LDA run on CdAl2Se4 (space group Cccm) finished: density of states within about 0.4 eV of the Fermi level = 0.131 states/eV per atom
BEEF-vdW run on orthorhombic HgZn2SeTe2 (space group #44) (remark: without LO-TO splitting) finished: highest zone-center phonon frequency = 181 cm-1
PBEsol run on BaSr5Si2O10 (space group Fmm2) finished: formation energy = -3.00 eV/atom
HISS+SOC run on Ga2Al2As3Sb (space group R3m) finished: calculated smallest direct gap = 0.756 eV